Computed values

Formula  Space group  System  Functional  Remark  Result  experimental value
L12 MnPd3  Pm-3m  -  HISS  -  average DOS within approximately ±0.4 eV of the Fermi level 0.452 states/eV per atom; spin polarization ratio near the Fermi energy -58.37 %; largest local spin magnetic moment μ_spin 4.529 μB  MnPd3 (long-period Cu3Au-type superlattice, I4/mmm): ordered moment = 4.1 μB (powder, for Mn, neutron diffraction)
triclinic BiTe2Br4  #2  Se on the Te site (SeTe) (site 2 of 2), site fraction 1/8  PBEsol+D3(BJ)  doubtful: it includes the strain energy of another functional's geometry  energy of substitution 0.01 eV  -
Ti4FeRh  P4/mmm  -  SOGGA11  -  average DOS within approximately ±0.4 eV of the Fermi level 1.113 states/eV per atom  -
orthorhombic In3Ir5  #65  neutral Ir vacancy (VIr) (site 2 of 3), periodic cell with 32 atoms  hybrid DFT (HSE06)  -  average DOS within approximately ±0.4 eV of the Fermi level 0.530 states/eV per atom  -